Computed values

formula & symmetry & case & theory & remark & result \\
\hline
LaFe2BiO6 & R32 & - & PBEsol & - & cell volume per atom 11.2 A^3/atom \\
trigonal ordered MgS0.5Se0.5 & P3m1 & - & MACE-MPA-0 (machine-learned potential) & - & K_0 49 GPa \\
rhombohedral AgMg & R-3m & - & LDA & doubtful & average Fermi velocity 10.71 10⁵ m/s \\
monoclinic NiPdCo2Ge4 & Pm & cell parameters taken from Pt2PdNiGe4 & rSCAN & - & near-Fermi-level density of states (DOS, window half-width ≈ 0.2 eV) 0.378 states/eV per atom \\